Calculated properties

At the r2SCAN+rVV10 level, Cs3Bi3PaSe8 (space group R-3m, no. 166) shows a magnitude of the Bi quadrupole coupling constant of 79.9 MHz and a highest-frequency Bi NQR line of 13.1 MHz.
At the DFT-r2SCAN level, Y6Co2Ge (space group Immm, no. 71) shows a formation energy per atom of -0.27 eV atom⁻¹.
At the DFT-r2SCAN level, Na2Mn2OSe2 (space group I4/mmm, no. 139) shows a mean Mn spin magnetic moment including the spin polarization it induces of 5 Bohr magnetons.
According to r2SCAN+U, Cd2MnNbO6 (space group C2/m, no. 12) has a formation energy relative to the convex hull of 37 meV per atom and a density of 6.65 g/cc.
At the r2SCAN + spin-orbit coupling level, NaPbIF2 (space group Cmcm, no. 63) shows a valence-band spin splitting Δ_v of 0.00 meV, a valence-band spin-splitting coefficient α of 0.00 eV Å, a CB spin splitting of 0.00 meV and a CB spin-splitting coefficient α of 0.00 eV Å.
According to DFT-r2SCAN, Co3Ni (space group Cmmm) has an imaginary dielectric function ε_2 (interband only) at 3 eV of 18 and an imaginary dielectric function ε_2 (interband only) at 5 eV of 4.0.
At the r2SCAN shifted to the HSE06 gap level, SrPbF6 (space group Fm-3m, no. 225) shows a static refractive index n(0) of 1.38, a high-frequency relative permittivity of 1.91, a refractive index at a wavelength of 589 nm of 1.39, an Abbe value of 53, an energy at which direct absorption first reaches 1 per micrometre of 6.59 eV and a calculated absorption edge offset above E_g of 0.54 eV.
At the DFT-r2SCAN level, YIrGa2 (space group Cmcm) shows a principal component of the electric field gradient at the yttrium site of -8.13 ×10²¹ V/m², an yttrium electric field gradient (EFG) asymmetry parameter of 0.74, a principal component of the electric field gradient at the gallium site of 6.21 ×10²¹ V/m², a gallium electric field gradient (EFG) asymmetry parameter of 0.09, a magnitude of the Ga quadrupole coupling constant of 25.7 MHz and a highest-frequency Ga NQR line of 12.9 MHz.
At the DFT-r2SCAN level, HfPt7Si2 (space group I4/mmm, no. 139) shows a g(E_F) of 0.22 per eV per atom.
At the DFT-HSE06 level, Bi2NiCoO6 (space group P21/c, no. 14) shows a calculated spin-resolved band gap (one channel) of 2.80 eV.
At the DFT-r2SCAN level, ordered Mg0.5Zn4.5Ag (space group P6/mmm, no. 191) shows an occupation n_4d per Ag atom of 9.8, a normalized first moment of the occupied Ag 4d projected density of states about E_F of -5.72 eV, an occupation n_3d per Zn atom of 10 and a normalized first moment of the occupied Zn 3d projected density of states about E_F of -7.75 eV.
At the DFT-r2SCAN level, CaBi2SnO6 (space group R3) shows an average net Bader charge per Ca atom of 1.59 e, an average net Bader charge per Bi atom of 1.90 e, an average net Bader charge per Sn atom of 2.52 e and an average net Bader charge per O atom of -1.32 e.
According to DFT-r2SCAN, ScHf2N3 (space group P-3m1, no. 164) has a Fermi-level DOS including spin-orbit effects of 0.25 per eV per atom and an atomization energy per atom with SOC of 7.10 eV atom⁻¹.
According to DFT-r2SCAN, ZnMnCr4S8 (space group F-43m, no. 216) has a spontaneous magnetization of 0.32 T.
At the DFT-r2SCAN level, Ca2Ir2Zn (space group Immm, no. 71) (remark: metallic, and in good metals electrons carry most of the heat) shows a B/G of 2.32, a longitudinal wave velocity of 4.19 km/s, a speed of sound (transverse waves) of 2.19 km/s, a mean sound velocity v_m of 2.45 km/s, a T_Debye of 267 K and a κ_ph,min of 0.64 W m-1 K-1.
At the DFT-r2SCAN level, Ru2Ir3 (space group P21/m, no. 11) shows an average atomic basin volume of ruthenium from Bader analysis of 12.9 Å3 and an average atomic basin volume of iridium from Bader analysis of 14.6 Å3.
According to r2SCAN+U, NiTa2Te2O10 (space group P-1, no. 2) has a maximum integrated spin magnetization within an atomic sphere of 1.72 Bohr magnetons.
At the DFT-r2SCAN level, NdRe4Si2 (space group Pnnm, no. 58) shows a bare plasma frequency ω_pl of 2.40 eV, a Fermi-surface rms average of v_F of 3.09 ×10⁵ m/s, a ρλ of 28.2 ×10⁻¹⁶ Ω m², a lowest plasma frequency ω_p of 1.19 eV, a largest intraband plasma frequency of 3.64 eV and a resistivity–mean free path product along the best axis of 12.9 ×10⁻¹⁶ Ω m².
At the DFT-r2SCAN level, LaYNiCu (space group F-43m, no. 216) shows an intensity reflection coefficient at 450 nm of 39 %, an intensity reflection coefficient at 550 nm of 49 %, an intensity reflection coefficient at 633 nm of 46 % and an intensity reflection coefficient at 650 nm of 45 %.
According to r2SCAN+rVV10, K2Ni3Te4 (space group Fmmm, no. 69) has a hole effective mass along the b axis of 0.49 m0, a m_h* (∥ a) of 0.55 m0 and an effective hole mass along the crystallographic c axis of 3.1 m0.
At the DFT-r2SCAN level, Mg2AgGa (space group P4/mmm, no. 123) shows a closest Mg–Ag contact distance of 2.87 Å and a closest Mg–Ga contact distance of 2.88 Å.
At the DFT-r2SCAN level, Ba3In8Ge3 (space group Immm, no. 71) shows an average atomic basin volume of barium from Bader analysis of 28.2 Å3, an average atomic basin volume of indium from Bader analysis of 29.0 Å3 and an average atomic basin volume of germanium from Bader analysis of 27.3 Å3.
At the DFT-r2SCAN level, Zr6In2H (space group Fm-3m, no. 225) shows a closest Zr–H contact distance of 2.24 Å and a closest Zr–In contact distance of 3.17 Å.
According to DFT-r2SCAN, La3Al4Sn2 (space group C2/m, no. 12) has an average net Bader charge per La atom of 1.36 e and an average net Bader charge per Sn atom of -2.03 e.